Crystal & Case & Theory & Remark & Si–C distance of the forming or breaking bond in the activated complex [Å] & Hf–O distance of the forming or breaking bond in the activated complex [Å] & Si–O distance of the forming or breaking bond in the activated complex [Å] & Hf–C distance of the forming or breaking bond in the activated complex [Å] \\
\hline
amorphous SiO2 surface with an OH density of 4.1 nm⁻² & reaction O-[C4H12NSi]* + Hf(MeCp)2Me(OMe) → O-Hf(MeCp)2(OMe)* + [C4H12NSi]Me (Hf(MeCp)2Me(OMe) = methoxo(methyl)bis(methylcyclopentadienyl)hafnium) at a full inhibitor layer of bis(dimethylamino)dimethylsilane (bound by SiMe2(NMe2)2 + H* → SiC4H12N* + C2H7N; 2.1 per nm²), supercell area of 1.45 nm² & r2SCAN+rVV10 & an unconfirmed saddle; one patch of a glass that a learned potential made; the slab has a lower form & 2.30 & 4.40 & 1.78 & 2.35 \\